Computed values

According to r²SCAN, PtNi3Co2Ge6 [Pm, No. 6] has a formation enthalpy of -0.1 eV/atom.